Simulation summary

r2SCAN on r2SCAN+rVV10 geometries predicts that reacted F2 (split into 2 × F (on Cu)) on bare (100)-oriented copper surface (θ = 0.99 nm⁻²) (remark: other products may be lower) has a work function after adsorption of 5.14 eV.
r2SCAN on r2SCAN+rVV10 geometries predicts that intact adsorbed CpH on bare (0001)-oriented ruthenium surface (θ = 0.99 nm⁻²) has a work function after adsorption of 4.09 eV.